Calculated properties

BiAsSeTe2 (R-3m) by r²SCAN+rVV10 → calculated density 6.927 g/cm^3, mean NN distance 2.917 Å, length of lattice vector a 4.131 Å, unit-cell edge length c 60.16 Å, average of the 6 shortest interatomic distances from the As site 2.859 Å
Na4ZnAs2 (R-3m) by HSE06 → V/N 27.2 Å3/atom
Mg2AgInSe4 (I-42m), +0.75% (100) biaxial strain by HSE06 → V/N 27.4 Å3/atom
Zr2Pd2LiAg (Amm2) by MACE-MPA-0 (machine-learned potential) → enthalpy of formation -0.40 eV/atom
Al2In2N2PAs (Pmm2), -1% biaxial strain in the (100) plane by MACE-MPA-0 (machine-learned potential) (remark: doubtful: it relaxed to a cell whose proportions differ from the given one's by over 8%; without LO-TO splitting) → maximum zone-center phonon frequency (no LO-TO splitting) 645 cm⁻¹
CaGaIn5 (P4/mmm) by r²SCAN → calculated density 6.306 g/cm^3, mean NN distance 3.017 Å, length of lattice vector a 4.812 Å, unit-cell edge length c 7.777 Å, average of the 8 shortest interatomic distances from the Ga site 2.901 Å
HfTiIr2Ag2Ga2 (P-4m2) by PBEsol → density of states within about 0.2 eV of the Fermi energy 0.682 states/eV per atom, shear modulus (VRH average) 27.74 GPa, Hill-averaged Young's modulus 79.19 GPa, C11 238.6 GPa, C12 125.3 GPa, C13 180.0 GPa
ScTiAl4 (F-43m) by LAK → V/N 17.0 Å3/atom
LaAgPdIn (R3m) by r²SCAN → density of states within about 0.2 eV of the Fermi energy 0.747 states/eV per atom, average band velocity magnitude at E_F 3.982 10⁵ m/s, unscreened plasma energy averaged over polarisation directions 4.403 eV, free-carrier plasma energy in the ab plane 5.112 eV, free-carrier plasma energy in the c direction 2.427 eV, direction-averaged ρλ 12.86 10⁻¹⁶ Ω m²
Zn4InGaO7 (P63/mmc), -1.2% (11-20) biaxial strain by PBEsol → lowest zone-center optical phonon frequency (negative if imaginary) 24.16 cm⁻¹
Cd2HfSnO6 (R3), -1.5% (0001) biaxial strain by r²SCAN → energy relative to the unstrained structure 6.150 meV/atom, mean biaxial stress (tension positive) -5.260 GPa
Ti3Mn2Fe (P4/mmm), +3% (001) biaxial strain by GAM (remark: doubtful; without LO-TO splitting) → maximum zone-center phonon frequency (no LO-TO splitting) 240 cm⁻¹
GaB2P2Sb (P3m1) by PBEsol → enthalpy of formation 0.05 eV/atom
MnCuF6 (R-3) by PBEsol (remark: not the ground state) → enthalpy of formation -2.01 eV/atom
NiAs-type SnCu (P63/mmc), -2.4% biaxial strain in the (10-10) plane by PET-OMAD-S (machine-learned potential) → lowest zone-center optical phonon frequency (negative if imaginary) 120.1 cm⁻¹
Zn5S4Te (P3m1), [1-100] axis strained uniaxially by -2% by HSE06 → V/N 21.5 Å3/atom
In4BAs5 (R3m) by PET-OMat-S (machine-learned potential) → shear modulus (VRH average) 21.88 GPa, Hill-averaged Young's modulus 57.78 GPa, C11 75.56 GPa, C12 44.51 GPa, C13 32.66 GPa, C33 115.5 GPa
MgZn2Se3 (I-4m2) by r²SCAN → conduction-band effective mass 0.15 m_e
tetragonal SiS2 (I-42d), -1.5% uniaxial strain along [001] by PBEsol on HSE06 bands with spin–orbit coupling → mean mobility of electrons over crystal directions at 300 K 126.4 cm2/V·s, electron mobility along the stress direction at 300 K 154.4 cm2/V·s, average μ_e perpendicular to the stress direction at T = 300 K 112.4 cm2/V·s, direction-averaged hole drift mobility at 300 K 23.51 cm2/V·s, hole mobility along the stress direction at 300 K 23.57 cm2/V·s, mean hole mobility transverse to the applied stress at 300 K 23.48 cm2/V·s
Zr2Si2TeSe (P4mm), -2% (110) biaxial strain by mBEEF (remark: doubtful: it relaxed to a cell whose proportions differ from the given one's by over 8%) → V/N 22.0 Å3/atom
AgAl (P4/nmm) by HSE06 → density of states within about 0.4 eV of the Fermi energy 0.231 states/eV per atom, highest zone-center phonon frequency of the computed cell 304.1 cm⁻¹
TiSi4C5 (I-4) by vdW-DF3-opt1 → calculated E_g (direct) 1.945 eV
antiperovskite Mn4N (Pm-3m), +1.5% uniaxial strain along [001], other dimensions held by HSE06 (remark: without LO-TO splitting) → maximum zone-center phonon frequency (no LO-TO splitting) 549 cm⁻¹
HgGa4P4Se (R3m), +0.75% (0001) biaxial strain by PET-MAD-S 1.6 (machine-learned potential) (remark: without LO-TO splitting) → maximum zone-center phonon frequency (no LO-TO splitting) 372 cm⁻¹
MgCd4ZnO6 (Pm) by HSE06 → calculated density 4.886 g/cm^3, mean NN distance 2.043 Å, length of lattice vector a 5.959 Å, cell parameter along the b axis 6.063 Å, unit-cell edge length c 5.977 Å, conventional-cell β 90.79 degrees
YScCS (P-6m2) by HISS → bulk modulus B 127 GPa
KLiS (P-6m2) by r²SCAN → enthalpy of formation -1.37 eV/atom
CdSnPAs (Cc) by HSE06 → highest zone-center phonon frequency of the computed cell 338.3 cm⁻¹
Sc2PdCu (P4/mmm) by PBEsol → density of states within about 0.2 eV of the Fermi energy 0.705 states/eV per atom, average band velocity magnitude at E_F 4.902 10⁵ m/s
Nb6TiPt (Pm-3) by LDA (remark: doubtful: the average over energy may be far from the value at the Fermi level itself, and can even change the other way) → density of states within about 0.2 eV of the Fermi energy 1.428 states/eV per atom
Sr9Te2Se (C2/m), using the Ba9Te2Se cell parameters by r²SCAN → mean NN distance 3.645 Å, average first-shell bond length around the Sr site 4.309 Å
NiAs-type RhBi by PBEsol → C13 96.71 GPa, C33 222.7 GPa, C44 65.92 GPa, Voigt-Reuss-Hill Poisson ratio ν_VRH 0.338, longitudinal sound velocity v_l (polycrystalline) 3.954 km/s, isotropic aggregate V_S 1.956 km/s